With r²SCAN on r²SCAN+rVV10 geometries, we obtain for a free-standing (101) film of 6 cation layers cut from tetragonal (P42/nmc) Hf0.5Zr0.5O2 (indexed on a 3.6 × 3.6 × 5.2 Å cell, Hf and Zr in alternate planes, bare, doped with 1 Ba for Hf and 1 O vacancy per 45 Å² cell, dopants in the outermost cation layer) (remark: the same calculation in r2SCAN+rVV10 missed its lab check; the doped film is only metastable; includes the doped film's leaving its phase with the dopants in the middle) a barium segregation energy from the film interior, negative if favorable of -1.966 eV per Ba.